According to mBEEF, ordered GaP0.8Sb0.2 (space group Imm2, orthorhombic) (+0.5% biaxial strain in the (100) plane) has a direction-averaged in-plane stress σip (positive for tension) of 0.878 GPa. At the r²SCAN level, InNaRb2I4 (space group P2/m, monoclinic) shows a mean distance between the rubidium site and the 6 closest atoms of 3.665 angstrom. At the r²SCAN level, NbTa5N6 (space group P-62m, hexagonal) shows a mass per unit volume of 14.11 g/cc, a nearest-neighbor distance averaged over all atoms of 2.201 angstrom, a lattice parameter a of 5.113 angstrom, a lattice parameter c of 5.621 angstrom, a Nb–neighbour distance averaged over the 6 closest atoms of 2.226 angstrom and a Ta–neighbour distance averaged over the 6 closest atoms of 2.206 angstrom. According to r²SCAN, Ag2BaSiSe2Te2 (space group C2, monoclinic) has a computed lowest direct bandgap of 0.647 eV.